Computed values

hydroxylated α-Al2O3(0001) slab carrying 15.3 bridging OH groups per square nanometer of surface, Ru atom (in a molecule with no bond to the surface; bonded to 10 C) of intact adsorbed (benzene)(1,3-cyclohexadiene)ruthenium, coverage 0.73 per nm²
functional: r²SCAN+rVV10
min. Ru-C bond distance: 2.14 Å
longest Ru–C bond length: 2.27 Å
perpendicular height above the outermost heavy atom of the adsorbate-free substrate: 3.9 Å